DFT results

the gas-phase dissociative ionization e⁻ + PHF → PH + F⁺ + 2 e⁻ was studied in r²SCAN-D4//ωB97X-D3(BJ) (remark: not checked against measurements), where its thermochemical threshold at 0 K equals 22.20 eV. The point defect Ga_Nb in trigonal LiNbO3 was studied in HSE06, where its closest gallium–oxygen distance, charge state -2 equals 1.93 Å and its gallium displacement from the lattice site in the -2 charge state equals 0.03 Å. Within CCSD(T)//ωB97X-D3(BJ), the gas-phase dissociation PO2Br → PO2 + Br (remark: not checked against measurements) is found to have a BDE(0 K) of 2.78 eV. Within RPBE//rev-vdW-DF2, *SiH2I2 → *SiH2I + *I over Mo(110) (remark: it probably has a faster way to split; no saddle, as the path falls straight to the products; a reactant or product has no intact minimum; further bonds break past the saddle) is found to have a peak energy of the proposed reaction pathway with respect to the gaseous reactant of -2.66 eV. A recoiling N atom in Si3N4 (β-Si3N4 structure, off the threefold axes, bonded to 3 Si, 182-atom cell at 0 K, kicked about 3° off [0001], 34° from pointing at a bonded neighbour, on a line that passes 0.1 Å from the N atom 2.9 Å ahead, one trajectory after a recoil of 20.6 eV) was studied in r²SCAN molecular dynamics, where its potential energy relative to the perfect crystal at 26.78 fs equals 15.63 eV, its potential energy relative to the perfect crystal at 40.1 fs equals 16.65 eV, its potential energy relative to the perfect crystal at 57.73 fs equals 16.08 eV, its potential energy relative to the perfect crystal at 88.48 fs equals 13.93 eV, its potential energy relative to the perfect crystal at 130.59 fs equals 11.89 eV and its potential energy relative to the perfect crystal at 196.66 fs equals 11.94 eV. The etch step *In + *PH2 + HCl(g) → *In-Cl + PH3(g) (HCl turning PH2 into PH3; once the site has reacted with 2 HCl) on clean (110) surface of InP (1.47 nm² cell) was studied in r²SCAN+rVV10 (remark: not checked against measurements; a higher saddle may lie on the way; the barrier may be largely the molecule's release from another site; the reference surface relaxed to a lower form), where its activation energy E_a, referenced to the adsorbed state equals 0.67 eV, its energy of the transition state relative to the isolated reactants equals -0.09 eV and its reverse barrier from the adsorbed products equals 0.31 eV. Within r²SCAN on r²SCAN+rVV10 geometries, a surface Ru atom (bonded to H and 9 Ru, and to S of the adsorbate; 0.1 Å above the adsorbate-free surface's top heavy atom) beside the adsorbed product of the step EtSH → SEt* + H* (EtSH dissociates at a bond to H) on bare Ru(0001) (coverage 0.99 per nm²) (remark: the product may have lower forms) is found to have an atoms-in-molecules (AIM) charge on Ru in the ground state of 0.12 e and a final-state partial charge on Ru from Bader analysis, including the charge of the core hole of -0.19 e. Randomly placed Si vacancies in TiSi (Pnma) (3.1 per 100 lattice sites, or 6% of the Si sites) was studied in GGA-PBEsol, where its mass per unit volume equals 4.28 g cm⁻³ and its volume dilatation referred to a perfect lattice of as many sites (uncertain by no less than 0.5 percentage points) equals -0.9 %. An O atom (bonded to 1 In and 3 Zn; 4.00 Å from the defect) at an O vacancy (charge 0; the missing O was bonded to 1 In and 3 Zn; nearest metals Zn at 1.7 Å, Zn at 1.9 Å, In at 2.2 Å, Zn at 2.4 Å and Zn at 3.1 Å) in amorphous In-Zn-O with In:Zn = 1:3 was studied in LAK on r²SCAN geometries (remark: such values missed their lab check; a learned potential made the glass; it may ionize in a larger cell), where its ¹⁷O quadrupole coupling constant (C_Q) equals 3.44 MHz. Within r²SCAN+rVV10, a 3-layer stack of InSe in AbbA CaaC AbbA stacking (sites lettered from the bottom, anions in capitals, in an applied vertical field D/ε0, positive upward, atoms held fixed, steps are vacuum above minus below, without the applied field's own drop) (remark: not checked against measurements) is found to have a potential step ΔV under a vertical field of 2 V/nm of 4323.6 mV. Within RPBE//rev-vdW-DF2, CH3C(O)CHCO/Cu(111) (remark: the same calculation in rev-vdW-DF2 missed its lab check) is found to have a chemisorption or physisorption energy (negative if bound) of 0.23 eV and an E_form (ref. CH4(g), H2O(g), H2(g)) of 6.97 eV. Within LAK on r²SCAN geometries, an O atom (bonded to 1 In, 1 Ga and 1 Zn; to 1 In, 1 Ga and 2 Zn without the defect; 2.79 Å from the defect) at an O vacancy holding one H (charge -1; as H on metal; the missing O was bonded to 2 In and 1 Ga; nearest metals In at 1.4 Å, In at 2.1 Å, Ga at 2.7 Å, Ga at 3.2 Å and Zn at 3.2 Å) in low-density non-crystalline InGaZnO4 (mass density 5.53 g/cm³) (remark: such values missed their lab check; a learned potential made the glass; it may ionize in a larger cell; metals trap two of the electrons, and in HSE06 such forms are almost never as stable as charge +1) is found to have a ¹⁷O quadrupole coupling constant (C_Q) of 4.82 MHz.